r²SCAN gives O migration by the interstitial mechanism in W [Pm-3n] (at the highest saddle for diffusion in three dimensions, O next to 5 W) (remark: rough, from a coarse k-mesh) a V_rel of 8.5 Å3.
r²SCAN predicts that a substitutional tin atom in gold [Fm3̄m, no. 225] has a ΔV_rel, 216-site supercell of 5.1 Å3, a shortest defect–Au distance of 2.94 Å and a Bader charge on the Sn point-defect atom of 0.90 e.
HSE predicts that the oxygen vacancy neighboring lithium replacing gallium in beta-gallium oxide (ground-state structure at each charge state q) (remark: not checked against measurements) has an Ω_rel at q = 0 of 1.5 Å3, a rate of change of formation energy with (001) in-plane biaxial tensile strain at charge 0 of -14 meV/% and a strain coefficient of the formation energy for uniaxial stress along [100], tension positive, charge state q = 0 of 36 meV/%.
HSE predicts that the oxygen vacancy neighboring silicon replacing lanthanum in hexagonal lanthanum oxide [P3̄m1, no. 164] (ground-state structure at each charge state q) (remark: an unsure charge correction; not checked against measurements) has a relaxation volume in charge state +3 with the Fermi level at the valence band maximum of 2.2 Å3 and a trace of the relaxation volume tensor for q = +3, E_F at the CBM of 4.7 Å3.
HSE gives interstitial Ta in wurtzite GaN [P63mc] (in its lowest form at each charge) (remark: the same atoms are lower as another defect; not checked against measurements) a relaxation volume in charge state +3 with the Fermi level at the valence band maximum of 22.9 Å3, a trace of the relaxation volume tensor for q = +3, E_F at the CBM of 41.2 Å3, a gradient of formation energy against tensile biaxial strain, (001) plane, charge +3, p-type limit (E_F at VBM) of -535 meV/%, a strain derivative of the defect formation energy for uniaxial stress along [100] (tensile strain positive), charge state +3, E_F at the VBM, minimum over defect orientations of -188 meV/% and a strain coefficient of the formation energy (tension positive) for uniaxial loading along [100] with free lateral relaxation, most positive over orientations, charge +3, Fermi level at E_V of -179 meV/%.
DD-r2SCAN predicts that interstitial hydrogen neighboring oxygen replacing carbon in 4H-silicon carbide [P6₃mc, no. 186] (ground-state structure at each charge state q) (remark: not checked against measurements) has a relaxation volume in charge state -1 with the Fermi level at the valence band maximum of 5.1 Å3, a trace of the relaxation volume tensor for q = -1, E_F at the CBM of 4.7 Å3, a gradient of formation energy against tensile biaxial strain, (001) plane, charge -1, p-type limit (E_F at VBM) of 33 meV/%, a strain derivative of the defect formation energy for uniaxial stress along [100] (tensile strain positive), charge state -1, E_F at the VBM, minimum over defect orientations of -34 meV/% and a strain coefficient of the formation energy (tension positive) for uniaxial loading along [100] with free lateral relaxation, most positive over orientations, charge -1, Fermi level at E_V of 102 meV/%.
DD-r2SCAN gives a substitutional nitrogen atom neighboring a substitutional germanium atom in diamond cubic silicon (ground-state structure at each charge state q) a relaxation volume in charge state +1 with the Fermi level at the valence band maximum of -21.8 Å3, a trace of the relaxation volume tensor for q = +1, E_F at the CBM of -24.5 Å3, a gradient of formation energy against tensile biaxial strain, (001) plane, charge +1, p-type limit (E_F at VBM) of 170 meV/%, a strain derivative of the defect formation energy for uniaxial stress along [110] (tensile strain positive), charge state +1, E_F at the VBM, minimum over defect orientations of 70 meV/% and a strain coefficient of the formation energy (tension positive) for uniaxial loading along [110] with free lateral relaxation, most positive over orientations, charge +1, Fermi level at E_V of 89 meV/%.
DD-r2SCAN gives Li on Zn's site next to Li on Zn's site in InGaZnO4 [P2/m] (with its cations ordered, in its lowest form at each charge) (remark: the pair may not be bound; not checked against measurements) a relaxation volume in charge state -2 with the Fermi level at the valence band maximum of -5.8 Å3, a trace of the relaxation volume tensor for q = -2, E_F at the CBM of -13.2 Å3, a gradient of formation energy against tensile biaxial strain, (001) plane, charge -2, p-type limit (E_F at VBM) of -110 meV/% and a dE^f/dε under [100] uniaxial tension, charge state -2, E_F = E_V of -21 meV/%.
r²SCAN gives lanthanum replacing hafnium in baddeleyite-type hafnium oxide (ground-state structure at each charge state q) (remark: not checked against measurements) a relaxation volume in charge state -1 with the Fermi level at the valence band maximum of 14.6 Å3, a trace of the relaxation volume tensor for q = -1, E_F at the CBM of 13.7 Å3, a gradient of formation energy against tensile biaxial strain, (001) plane, charge -1, p-type limit (E_F at VBM) of -287 meV/% and a dE^f/dε under [100] uniaxial tension, charge state -1, E_F = E_V of -118 meV/%.
r²SCAN predicts that O migration by the interstitial mechanism in CoAl [Pm-3m] (at the highest saddle for diffusion in three dimensions, O next to 2 Al and 4 Co) (remark: run without spin, though r2SCAN would give the crystal moments; rough, from a coarse k-mesh) has a V_rel of 11.2 Å3.
r²SCAN gives the oxygen vacancy neighboring silicon replacing zirconium in baddeleyite (zirconia) (ground-state structure at each charge state q) (remark: not checked against measurements) a relaxation volume in charge state +2 with the Fermi level at the valence band maximum of -1.6 Å3, a trace of the relaxation volume tensor for q = +2, E_F at the CBM of -1.4 Å3, a gradient of formation energy against tensile biaxial strain, (001) plane, charge +2, p-type limit (E_F at VBM) of 207 meV/% and a dE^f/dε under [100] uniaxial tension, charge state +2, E_F = E_V of 67 meV/%.
GGA-PBEsol predicts that a substitutional gallium atom in copper [Fm3̄m, no. 225] (remark: this method missed its lab check) has a V_rel of 2.9 Å3, a rate of change of formation energy with (111) in-plane biaxial tensile strain of -38 meV/% and a formation energy change per unit tensile strain under [100] uniaxial stress of -5 meV/%.
DD-r2SCAN gives Cu on In's site in zinc-blende InP [F-43m] (in its lowest form at each charge) a relaxation volume in charge state -1 with the Fermi level at the valence band maximum of -17.5 Å3, a trace of the relaxation volume tensor for q = -1, E_F at the CBM of -31.5 Å3, a lowest (most negative or least positive) strain derivative of the formation energy among defect orientations, (001) biaxial tension, charge state -1, Fermi level at the valence band maximum of 13 meV/%, a largest (most positive) strain derivative of the formation energy among defect orientations, (001) biaxial tension, charge state -1, Fermi level at the valence band maximum of 100 meV/%, a strain derivative of the defect formation energy for uniaxial stress along [110] (tensile strain positive), charge state -1, E_F at the VBM, minimum over defect orientations of 6 meV/% and a strain coefficient of the formation energy (tension positive) for uniaxial loading along [110] with free lateral relaxation, most positive over orientations, charge -1, Fermi level at E_V of 49 meV/%.
r²SCAN gives interstitial hydrogen neighboring carbon replacing nitrogen in beta-silicon nitride (ground-state structure at each charge state q) (remark: the pair may not be bound; not checked against measurements) a relaxation volume in charge state -2 with the Fermi level at the valence band maximum of 8.1 Å3, a trace of the relaxation volume tensor for q = -2, E_F at the CBM of 3.5 Å3, a gradient of formation energy against tensile biaxial strain, (001) plane, charge -2, p-type limit (E_F at VBM) of -229 meV/%, a strain derivative of the defect formation energy for uniaxial stress along [100] (tensile strain positive), charge state -2, E_F at the VBM, minimum over defect orientations of -142 meV/% and a strain coefficient of the formation energy (tension positive) for uniaxial loading along [100] with free lateral relaxation, most positive over orientations, charge -2, Fermi level at E_V of 14 meV/%.
DD-r2SCAN predicts that a substitutional beryllium atom in carbon [Fd3̄m, no. 227] (ground-state structure at each charge state q) (remark: the spin is unsure) has an Ω_rel at q = 0 of 4.3 Å3, a rate of change of formation energy with (001) in-plane biaxial tensile strain at charge 0 of -225 meV/%, a strain derivative of the defect formation energy for uniaxial stress along [110] (tensile strain positive), charge state 0, minimum over defect orientations of -142 meV/% and a strain derivative of the defect formation energy for uniaxial stress along [110] (tensile strain positive), charge state 0, maximum over defect orientations of -81 meV/%.
HSE predicts that cobalt replacing aluminum in 2H-aluminum nitride (ground-state structure at each charge state q) (remark: not checked against measurements) has a relaxation volume in charge state -1 with the Fermi level at the valence band maximum of 4.2 Å3, a trace of the relaxation volume tensor for q = -1, E_F at the CBM of -2.7 Å3, a gradient of formation energy against tensile biaxial strain, (001) plane, charge -1, p-type limit (E_F at VBM) of -188 meV/% and a dE^f/dε under [100] uniaxial tension, charge state -1, E_F = E_V of -67 meV/%.